Computed values

Compound  System  Functional  Remark  Result
clean Cu(111)  reaction [C4H9S]* + CoCp(CO)2 → [C4H9S]Co(C5H5)(CO)* + CO (CoCp(CO)2 = dicarbonyl(cyclopentadienyl)cobalt) at a full inhibitor layer of butanethiol (bound by BuSH → C4H9S* + ½ H2; 6.1 per nm²), less one molecule per cell,, A = 1.48 nm², P = 10 Pa  transition-state theory on r2SCAN+rVV10  not checked against measurements; the top may be a constrained point on the way into the layer; with estimated vibrations  activation energy of the reaction from the adsorbed state, from the local Arrhenius slope at 250 °C 1.93 eV; log10 A (s⁻¹), reaction from the adsorbed state, 250 °C 12.6; log10 of the rate constant from the adsorbed state in s⁻¹ at 250 °C -6.1; lg(k_rev/s⁻¹), T = 250 °C 7.6; base-10 logarithm of the reactive sticking coefficient, 250 °C -19.5
theta-TaN(0001), NH-terminated, with NH filling all sites of the next N layer  reaction N-H* + SiMe3(NMe2) → N-SiMe3* + HNMe2 (SiMe3(NMe2) = (dimethylamino)trimethylsilane), cell footprint 0.89 nm²  r2SCAN+rVV10  a structure isn't fully relaxed  transition-state Bader charge of the reacting H atom 0.43 e; transition-state Bader charge of the reacting Si atom 2.83 e
bare TiN(100)  reaction RuO4 → RuO3* + O* at a full inhibitor layer of diethyl sulfide (bound by Et2S → C2H5S* + C2H5*; 2.2 per nm²), 1.78 nm² cell, gas at 10 Pa  transition-state theory on rev-vdW-DF2//r2SCAN+rVV10  not checked against measurements; an unconfirmed saddle; its electronic state is in doubt; other bonds change too; with estimated vibrations  log10 of net reaction events per site per second at 150 °C, disregarding competing reactions 4.3; log10 of net reaction events per site per second at 250 °C, disregarding competing reactions 4.2; log10 of net reaction events per site per second at 350 °C, disregarding competing reactions 4.2
clean Ru(0001)  reaction [C3H4F3S]* + HfCl4 → Cl* + [C3H4F3S]HfCl3 at a full inhibitor layer of CF3C2H4SH (bound by CF3C2H4SH → C3H4SF3* + ½ H2; 5.7 per nm²), cell footprint 1.57 nm²  optB88-vdW//r2SCAN+rVV10  not checked against measurements  reaction energy to the fully separated products, referenced to the separated reactants 0.95 eV
aminated (001) facet of monoclinic HfO2 with bridge sites occupied by NH2 at 3.8 groups/nm² and OH at 3.8 groups/nm²  reaction HfCl4 → HfCl3* + Cl*, A = 1.06 nm², P = 10 Pa  transition-state theory on r2SCAN+rVV10  this method missed its lab check on sticking probabilities; a lower path may exist; the product can fall back, so it assumes a further step that takes 1 s; the slab has a lower form; with estimated vibrations  log10 of net reaction events per site per second at 150 °C, disregarding competing reactions -7.4; log10 of net reaction events per site per second at 250 °C, disregarding competing reactions -5.4; log10 of net reaction events per site per second at 350 °C, disregarding competing reactions -4.6; log10 of net reaction events per site per second at 450 °C, disregarding competing reactions -4.0
a-MoO3 surface (4.1 OH nm⁻²) representing the native oxide of molybdenum  bis(ethylcyclopentadienyl)ruthenium adsorbed on a full inhibitor layer of acetic acid (bound by AcOH + OH* → C2H3O2* + H2O; 4.1 per nm²), A = 1.46 nm², P = 10 Pa  transition-state theory on HSE06-D3(BJ)//r2SCAN+rVV10  not checked against measurements; a structure isn't fully relaxed; its electronic state is in doubt; one patch of a glass that a learned potential made; the reference layer relaxed to a lower form; with estimated vibrations  lg θ_eq for molecular adsorption at 250 °C, with no reactions considered -8.0
amorphous SiO2 surface bearing 4.1 OH groups per nm²  reaction C2F3O2* + H2 → CF3COOH + H* at a full inhibitor layer of CF3COOH (bound by CF3COOH + OH* → C2O2F3* + H2O; 3.4 per nm²), cell footprint 1.45 nm²  r2SCAN+rVV10  one patch of a glass that a learned potential made; the slab has a lower form  transition-state Bader charge of the reacting Si atom 3.29 e
a-Si3N4 with 4.3 NH2/nm² and 4.3 NH/nm²  reaction [C9H21NO3Si]H* + Hf(NMe2)4 → [C9H21NO3Si]Hf(NMe2)3* + HNMe2 (Hf(NMe2)4 = tetrakis(dimethylamido)hafnium) at a full inhibitor layer of (3-aminopropyl)triethoxysilane (bound by APTES → SiC9H22NO3* + H*; 1.7 per nm²), less one molecule per cell,, A = 1.16 nm², P = 10 Pa  transition-state theory on ωB97M-V//r2SCAN+rVV10  not checked against measurements; its edge-sharing tetrahedra may be unusually reactive; one patch of a glass that a learned potential made; the slab has a lower form; with estimated vibrations  log10 of net reaction events per site per second at 150 °C, disregarding competing reactions -14.3; log10 of net reaction events per site per second at 250 °C, disregarding competing reactions -13.1; log10 of net reaction events per site per second at 350 °C, disregarding competing reactions -12.3